When a C atom (in C2H6N; bonded to 3 H and N; one of 2 alike) of the adsorbed product of the step Ta(NMe2)5 → Ta(NMe2)4* + NMe2* on clean Mo(110) surface (coverage 0.89 per nm²) is calculated with RPBE ΔSCF on r2SCAN+rVV10 geometries (remark: not checked against measurements; the product may have lower forms), the core-level C 1s binding-energy shift (relative to C bonded to 3 H and N in gaseous Ta(NMe2)5, after adding the adsorbate-free surface's work function) is -0.53 eV.

When the fragmentation of CH2C* into surface-bound CH2 and C on the silicon/titanium-terminated (131) plane of C54 TiSi2 (unit cell with a < b < c) is calculated with harmonic transition-state theory on r2SCAN+rVV10//rev-vdW-DF2 (remark: the same calculation in rev-vdW-DF2 missed its lab check on barriers; the surface itself rearranges), the log10 of the backward rate constant in s⁻¹ (300 °C, per site at unit coverages) is 0.5.

When the reaction Ti(N(CH3)2)CpN* + H* → TiCpN* + HN(CH3)2* on N/Ti-terminated TiN(100) is calculated with r2SCAN+rVV10//rev-vdW-DF2 (remark: this method puts whole depositions too far uphill), the reaction energy (each species adsorbed separately) is 0.84 eV.

When a P interstitial in W (tungsten) (Im-3m) is calculated with PBEsol + defect scattering theory (remark: spin-orbit coupling would change it), the residual resistivity in the dilute limit is 14.6 μΩ cm per at.%.

We ran HSE06 on r2SCAN geometries on an O atom (bonded to 3 In and 1 Zn; 3.87 Å from the defect) at interstitial H (charge +1; as a hydroxyl; nearest metals In at 2.6 Å, In at 2.6 Å, Zn at 2.7 Å, Zn at 2.8 Å and Zn at 3.0 Å) in amorphous In-Zn oxide (In:Zn = 2:1) (remark: such values missed their lab check; a learned potential made the glass; includes a lasting rearrangement of the glass; the sign means little, as η is near 1) and found that its quadrupole coupling C_Q of ¹⁷O is -3.31 MHz.

When the gas-phase dissociative electron attachment e⁻ + ZrI3 → ZrI2 + I⁻ is calculated with PBE0-D3(BJ)//ωB97X-D3(BJ) (remark: not checked against measurements), the thermochemical threshold energy at 0 K is 0.75 eV.

When the reaction O-H* + TiBr4 → O-TiBr3* + HBr (first ligand exchange) on α-cristobalite SiO2(101) with 4.9 single silanols per nm² (1.63 nm² cell) is calculated with HSE06-D3(BJ)//r2SCAN+rVV10 (remark: r2SCAN+rVV10 missed its lab check on barriers), the activation barrier (from the adsorbed state) is 0.66 eV, the transition-state energy (relative to the separated reactants) is -0.18 eV, the reverse barrier (from the adsorbed products) is 0.72 eV and the overall barrier (largest rise from any state to a later one, desorption included) is 0.66 eV.

When an unsupported (001) nanosheet comprising 6 cationic layers of orthorhombic Pca21-Hf0.5Zr0.5O2 (polar axis c, Hf and Zr in alternate planes, with 4 H2O taken up on each face and 1 × (H⁺ taken off on the positive face and H⁺ added on the negative face) per 26 Å² cell) is calculated with HSE06 on r2SCAN+rVV10 geometries (remark: this method missed its lab check; some molecules are loosely bound and turn easily; sensitive to the arrangement of H; the k-mesh can miss a band edge), the ionisation energy (from the bulk band edge, polarization's positive face) is 7.38 eV and the ionisation energy (from the bulk band edge, polarization's negative face) is 7.43 eV.

We ran BEEF-vdW on rev-vdW-DF2 geometries on an ordered monolayer of the amine C18H39N (R-NH2 → RNH2*, R = octadecyl) on bare α-Al2O3(0001) (2.56 molecules per nm², 1 per cell) (remark: this kind of calculation missed its lab check; such changes were mostly too negative) and found that its change in work function on coating (the step in the vacuum level, with no band bending) is -1.73 eV.

We ran optB88-vdW//r2SCAN+rVV10 on the reaction [C5H9O2]* + HfCp(NMe2)3 → NMe2* + [C5H9O2]Hf(C5H5)(NMe2)2 (HfCp(NMe2)3 = (cyclopentadienyl)tris(dimethylamido)hafnium) at a full inhibitor layer of pivalic acid (bound by tBuCOOH + NH2* → C5H9O2* + NH3; 3.4 per nm²), less one molecule per cell, on amorphous Si3N4 with 4.3 NH2 and 4.3 NH per nm² (1.16 nm² cell) (remark: not checked against measurements; from a constrained structure, not a true saddle; its edge-sharing tetrahedra may be unusually reactive; one patch of a glass that a learned potential made; the slab has a lower form) and found that its transition-state energy (relative to the separated reactants) is 3.43 eV and its activation barrier (from the adsorbed state) is 4.58 eV.

When chlorine substituting for oxygen in amorphous indium gallium oxide with In:Ga = 1:5 (at an O site originally bonded to Ga at 1.85 Å, Ga at 1.86 Å, In at 2.18 Å) is calculated with HSE06 (relaxed in HSE06) (remark: a learned potential made the glass; not checked against measurements; one site in one model; includes a lasting rearrangement of the glass), the transition level below conduction band (+1/-1) is -0.52 eV.

We ran rev-vdW-DF2 on the elementary step SiCl2CH3* + * → CH3* + SiCl2* on Si-terminated NiSi2(111) (remark: this method missed its lab check) and found that its activation barrier from the adsorbed reactant is 1.70 eV.

We ran optB86b-vdW on 3R-stacked bilayer MoSe2 (AbA BcB) (at -2% biaxial strain, sites lettered from the bottom, anions in capitals) (remark: not checked against measurements; sensitive to the choice of valence shells) and found that its interlayer spacing between the facing atomic planes is 3.208 Å.

We ran B2GP-PLYP-D3(BJ)//ωB97X-D3(BJ) on I⁻ production by DEA to gas-phase SbI2 with SbI as the neutral fragment (remark: not checked against measurements) and found that its thermochemical threshold energy at 0 K is -0.85 eV.

When a Cl atom (in Cl3MoO; bonded to Mo) of reacted MoOCl4 (split into Cl3MoO (on Al and Ru) and Cl (on Al and Ru)) on bare, unpassivated (110) RuAl (coverage 1.00 per nm²) is calculated with PBEsol ΔSCF on r2SCAN+rVV10 geometries (remark: its lab check passed, but had no case like this; other products may be lower), the core-level Cl 2p3/2 binding energy (from the Fermi level, calibrated to one measured line) is 198.08 eV.

We ran harmonic transition-state theory on r2SCAN+rVV10//rev-vdW-DF2 on the reaction IrO(CH2CHCH2)* → Ir(CH2CHCH2)* + O* on Ir(211) (remark: the same calculation in rev-vdW-DF2 missed its lab check on barriers; the barrier may be too low, as DFT didn't follow the whole path) and found that its log10 of the forward rate constant in s⁻¹ (200 °C) is 7.7, its log10 of the forward rate constant in s⁻¹ (300 °C) is 8.7, its log10 of the forward rate constant in s⁻¹ (400 °C) is 9.4 and its log10 of the backward rate constant in s⁻¹ (300 °C, per site at unit coverages) is 2.2.